DFT results

Formula & Space group & Functional & Calculated band-gap energy [eV] & experiment \\
\hline
zinc sulphate (ZnSO4) & Cmcm, #63 & DFT-HSE06 & 5.89 & - \\
Li3Sc3ZrSe8 & R-3m, #166 & DFT-HSE06 & 1.66 & - \\
Rb2MgPu2S6 & C2/m, #12 & DFT-HSE06 & 1.80 & - \\
Ca2SiO3Cl2 & I4/m, #87 & DFT-HSE06 & 6.69 & - \\
KPtNpS3 & Cmcm, #63 & DFT-HSE06 & 0.00 & - \\
calcium magnesium metasilicate (CaMgSi2O6) & C2/c, #15 & DFT-HSE06 & 6.50 & - \\
Cs4CeAc3S8 & R-3m, #166 & DFT-HSE06 & 3.18 & - \\
magnesium hexafluorogermanate (MgGeF6) & Fm-3m, #225 & DFT-HSE06 & 8.37 & - \\
Ta2NbSe2S4 & P3m1, #156 & DFT-HSE06 & 0.00 & - \\
theta-tantalum nitride & P-6m2, #187 & DFT-HSE06 & 0.00 & TaN (ε, hexagonal, P-62m): band gap = 0 eV (a metal, no gap) \\
Si3CCl8 & P-1 & DFT-HSE06 & 5.81 & - \\
LaCo4Ge6 & I-42m, #121 & DFT-r2SCAN & 0.00 & - \\
PbWF5 & C2/c & DFT-HSE06 & 2.64 & - \\
CaAg2GeS4 & I222, #23 & DFT-HSE06 & 1.24 & - \\
In5As3S3 & Pmm2, #25 & DFT-HSE06 & 1.00 & - \\
La6CoPd2Pt & P2_1/c, #14 & DFT-r2SCAN & 0.00 & - \\
Rb2KSn2Cl7 & C2/m, #12 & DFT-HSE06 & 3.44 & - \\
CaIr2GaP & P4/nmm & DFT-HSE06 & 0.00 & - \\
calcium ferrate(IV) (CaFeO3) & P2_1/c, #14 & DFT-HSE06 & 0.17 & - \\
Ni5O8 & R-3m, #166 & r²SCAN+U & 0.94 & - \\
La5Co2Ag2 & Cmce & DFT-r2SCAN & 0.00 & - \\
LaMg2H7 & P4_12_12, #92 & DFT-HSE06 & 3.44 & - \\
KMnTiCl6 & C2/c & DFT-HSE06 & 2.72 & - \\
LiAc4AgO8 & Cmmm & DFT-HSE06 & 1.78 & - \\